DFT results

transition-state theory on optB88-vdW//r2SCAN+rVV10 run on bare Cu(100), MoCl5 adsorbed on a full inhibitor layer of (dimethylamino)trimethylsilane (bound by SiMe3(NMe2) → SiC5H14N* + ½ H2; 2.0 per nm²), less one molecule per cell,, 1.01 nm² cell, gas at 10 Pa (remark: not checked against measurements; with estimated vibrations) finished: log10 of the equilibrium fractional coverage by the intact molecule at 400 °C, ignoring reactions = 0.0